Calculated properties

At the BEEF-vdW on rev-vdW-DF2 geometries level, an ordered monolayer of the carboxylic acid C12H24O3 (R-COOH → RCOO* + ½ H2, R = 11-hydroxyundecyl) on pristine (0001) facet of Co (coverage 4.76 molecules nm⁻², 1 per surface cell) (remark: not checked against measurements; uncertain by about 0.2 μB) shows a coating-induced spin moment change of the ferromagnetic slab of 0.0 μB per molecule.

According to r²SCAN+rVV10 on rev-vdW-DF2 geometries, an ordered monolayer of the phosphonic acid C8H19O3P (R-PO(OH)2 → RPO3H* + ½ H2, R = octyl) on pristine (111) facet of Ni (coverage 3.21 molecules nm⁻², 1 per surface cell) (remark: not checked against measurements; uncertain by about 0.2 μB) has a coating-induced spin moment change of the ferromagnetic slab of 0.3 μB per molecule.